Simulation summary

Calculations on Th6Zr21C26 (Fm-3m) with PBEsol yield a total magnetic moment per atom of 0.0 μB/atom. With r2SCAN, we obtain for the Ag2Mg3Cd2I12(0 0 1) surface (P2/m, #10) a surface energy per unit area of 0.0 J m-2. Calculations on CdIn4P4Se (R3m, #160) with r²SCAN+rVV10 yield a mean atomic volume of 26 Å³/atom. With r2SCAN, we obtain for LiZr30Ge8N10Te4 (P2/m) a mean atomic volume of 18 Å³/atom. Calculations on Ti4PdZnGa10 (Immm, #71) with r2SCAN yield a formation energy of -0.5 eV atom⁻¹. With LDA, we obtain for Ni4Ga3Ge4 (R-3m) an elastic shear modulus of 54 GPa and an E-modulus of 144 GPa. With r²SCAN+rVV10, we obtain for LiCaMgInTe4 (I-4, #82) a mass per unit volume of 4.04 g cm⁻³, a decomposition energy (negative if stable) of 106 meV/atom and an atomisation energy per atom of 3.29 eV atom⁻¹. Calculations on Li2Rh3Sn (P-3m1, #164) with r²SCAN+rVV10 yield an elastic shear modulus of 58 GPa and an E-modulus of 153 GPa. Calculations on La2Ir (Pnma, #62) with revTPSS yield a mass per unit volume of 7.97 g cm⁻³ and a density of states at the Fermi level of 0.74 per eV per atom. With r2SCAN, we obtain for Y5Se6S2 (P4332, #212) a calculated band gap of 0.0 eV. With r2SCAN, we obtain for HfNi14Si (P4/mmm) a formation energy of -0.2 eV atom⁻¹. With r²SCAN+U+rVV10, we obtain for Tl23Cu8TcBr48 (P-1, #2) (remark: the magnetic order is undecided) a total magnetic moment per atom of 0.0 μB/atom. Calculations on W4CoIr3 (Pmm2, #25) (compare: mixture) with BEEF-vdW yield a BEEF-vdW formation energy of -0.179 eV atom⁻¹, a formation energy uncertainty from the BEEF-vdW ensemble of 0.053 eV atom⁻¹, an ensemble error estimate for the energy with respect to the mixture of competing phases of 16 meV/atom and a fraction of the ensemble in which it is lower in energy than the mixture of competing phases of 1 %. With r2SCAN, we obtain for LaGa2 (P6/mmm) a bulk modulus of 73 GPa. Calculations on RbKSn2 (I41/acd, #142) with r²SCAN+rVV10 yield a mean atomic volume of 39 Å³/atom. Calculations on InAl3Te6 (P31, #144) with r2SCAN yield a formation energy of -0.5 eV atom⁻¹. With r2SCAN, we obtain for the Mn2Co3Ga(0001) surface (P-3m1, #164) a surface energy per unit area of 2.5 J m-2. With r2SCAN, we obtain for YPd (Cmcm, #63) a total magnetic moment per atom of 0.0 μB/atom. Calculations on the PbSn9O20(3 0 1) surface (P2/m, #10) (against: water) with r²SCAN+rVV10 yield a semilocal ionization energy of 8.12 eV and a χ (semilocal DFT) of 6.73 eV. Calculations on ScMgTi2Al3 (P-6m2) with r2SCAN yield a formation energy of -0.3 eV atom⁻¹. With r2SCAN, we obtain for BaLaZr3Os2SnS (P4/nmm) a total magnetic moment per atom of 0.0 μB/atom. Calculations on NbPd2Pt (I4/mmm) with r2SCAN yield a formation energy of -0.5 eV atom⁻¹. Calculations on the Be20PoS19(1 0 1) surface (I-4, #82) with r2SCAN (remark: may be polar) yield a surface energy per unit area of 1.0 J m-2. Calculations on RbCu6O8 (Pmmm, #47) with r2SCAN (remark: the magnetic order is undecided) yield a largest site-resolved magnetic moment of 0.49 Bohr magnetons, a magnetisation μ0M of 0.04 T, a Fermi-level spin polarization magnitude of 47 % and a lowest energy among non-FM spin configurations, referenced to FM of -3 meV per magnetic atom.